Simulation summary

Formula & Space group & Method & Result \\
\hline
Ta2ReMoS8 & Cm & PBE+D3(BJ) & avg. distance from Mo to its 6 NNs 2.413 angstrom; avg. distance from Re to its 6 NNs 2.397 angstrom \\
TiVMo2O8 & P-1, No. 2 & PBEsol & avg. distance from Mo to its 6 NNs 1.970 angstrom \\
ordered Hf0.5Zr0.5MoW & Imm2, No. 44 & PBE & avg. distance from Mo to its 6 NNs 2.688 angstrom \\
YTaMo2W2 & Imm2, No. 44 & PBEsol & avg. distance from Mo to its 6 NNs 2.669 angstrom \\